Computed values

1. ScCoBN in P4/nmm, neutral Co-on-Sc antisite, 32-atom cell: DFT (PBEsol) mean outward shift of the defect site's first shell of neighbours 0.036 Å, largest shift of a host atom 0.052 Å
2. NbAlBa$_{2}$O$_{6}$ in P4/mmm, no. 123, neutral Ba vacancy ($\mathrm{V_{Ba}}$), calculated in a cell of 30 atoms: DFT (r2SCAN) mean outward shift of the defect site's first shell of neighbours 0.027 Å, largest shift of a host atom 0.114 Å
3. ZnFe$_{14}$Ge in Cmmm, no. 65, neutral Fe vacancy ($\mathrm{V_{Fe}}$) (site 5 of 6), calculated in a cell of 32 atoms: DFT (r2SCAN) mean outward shift of the defect site's first shell of neighbours -0.099 Å, largest shift of a host atom 0.104 Å
4. AuFr$_{4}$Br$_{3}$ in Cmmm, no. 65, neutral Au vacancy ($\mathrm{V_{Au}}$), calculated in a cell of 32 atoms: hybrid DFT (HSE06) mean outward shift of the defect site's first shell of neighbours 0.026 Å, largest shift of a host atom 0.032 Å
5. YAuSi in P-6m2, neutral Au vacancy, 36-atom cell: DFT (r2SCAN) mean outward shift of the defect site's first shell of neighbours -0.063 Å, largest shift of a host atom 0.088 Å
6. Ir$_{2}$Ti$_{2}$La in I4/mmm, no. 139, neutral Ir vacancy ($\mathrm{V_{Ir}}$), calculated in a cell of 25 atoms: DFT (r2SCAN) mean outward shift of the defect site's first shell of neighbours 0.046 Å, largest shift of a host atom 0.053 Å
7. V$_{2}$TiN in P4/nmm, no. 129, neutral vanadium-on-Ti antisite defect, calculated in a cell of 32 atoms: DFT (r2SCAN) mean outward shift of the defect site's first shell of neighbours -0.007 Å, largest shift of a host atom 0.032 Å
8. ZrHf$_{3}$C$_{3}$N in Cm, no. 8, neutral N vacancy ($\mathrm{V_{N}}$) (next to 3 Hf and 3 Zr), calculated in a cell of 48 atoms: DFT (r2SCAN) mean outward shift of the defect site's first shell of neighbours 0.086 Å, largest shift of a host atom 0.097 Å